Simulation summary

gas-phase reaction Ga(OEt) → Ga(OH) + C2H4; ωB97M(2)//PBE0-D3(BJ) (remark: not checked against measurements); ΔH_rxn at 298 K 52.8 kJ/mol
Ni [#225], vacancy-trapped fluorine, ferromagnetic, F with 9 Ni neighbors, vacancy formation included, F referenced to gas-phase F₂; RPBE (remark: not checked against measurements); heat of solution without zero-point correction 0.60 eV; ZPE-corrected solution energy 0.60 eV
amorphous SiBCN with 8% H (modelled as Si28B24N54C8H10), reaction Si-C + H2O → Si-OH + H-C of one molecule with one Si-C bond, at one 2.01 Å bond picked as typical, with the attacked Si bonded to 2 N and 2 C, and the leaving C to 4 Si at angles of 91°, 115° and 117° to the bond, with the molecule beside it, before it reacts; r2SCAN+rVV10 (remark: the glass is a bond-switching model); distance between the attacked Si and the leaving C 2.16 angstrom; internuclear distance r between the attacked silicon and the oxygen of the attacking molecule 1.77 angstrom; interatomic distance between the reacting molecule's O and the migrating H 0.97 angstrom; r(leaving C···transferred H) 2.07 angstrom
gaseous Rh(dmae)2⁺, singlet, cation of: bis(2-dimethylaminoethoxo)rhodium; ωB97X-D3(BJ); Hirshfeld atomic charge of Rh 0.52 e; Hirshfeld charge on each 2-dimethylaminoethoxo ligand 0.24 e